Calculated properties

Q: What does r2SCAN+rVV10 give for (cyclopentadienyl)trimethoxohafnium adsorbed on a full inhibitor layer of acetic acid (bound by AcOH + OH* → C2H3O2* + H2O; 3.4 per nm²) on a-SiO2 (4.1 OH/nm²) (in-plane cell area 1.45 nm²) (remark: not checked against measurements; one patch of a glass that a learned potential made; the slab has a lower form)?
A: The adsorption energy for molecular (undissociated) adsorption, negative if favourable is -0.86 eV.

Q: What does optB88-vdW//r2SCAN+rVV10 give for bis(cyclopentadienyl)ruthenium adsorbed on clean ruthenium (0001) surface (in-plane cell area 1.01 nm²) (remark: not checked against measurements; crowded by its periodic images; the adsorbed molecule has a nearly broken bond)?
A: The adsorption energy for molecular (undissociated) adsorption, negative if favourable is -2.21 eV.